Calculated properties

cubic NiAl (No. 221), step running parallel to [011] on Al-terminated (100) terraces, unreconstructed, one layer high, from the vicinal (3 -1 1) surface with terraces 6.1 Å wide, second lowest-energy edge termination in PBEsol at midway chemical potentials, whose least coordinated atom is Al with 6 neighbours, stoichiometric
functional: LDA on rescaled PBEsol geometries
remark: the same calculation in r2SCAN+rVV10 missed its lab check
step energy per repeat unit along the edge: 460 meV
E_step per unit length: 114.5 meV/Å

NiSi2, close-packed A-step edge (square microfacet) on the (111) face, fluorite structure, unreconstructed, terrace ending in a whole Si-Ni-Si layer, one layer high, from the vicinal (112) surface with terraces 8.8 Å wide, lowest-energy edge termination in PBEsol at midway chemical potentials, whose least coordinated atom is Si with 5 neighbours, stoichiometric
functional: PBEsol
remark: the same calculation in r2SCAN+rVV10 missed its lab check
step energy per repeat unit along the edge: 805 meV
E_step per unit length: 211.2 meV/Å